Compound; Symmetry; System; Functional; Migration barrier for interstitial Cu along the easiest path [eV]
Mg₂Ta₂V₂O₉; P-3c1, trigonal; ion: Cu, by: interstitial, directions: 1; r2SCAN (on a learned potential's structures, which DFT didn't relax again where its forces were small, with any size correction from that potential's own relaxations); 1.94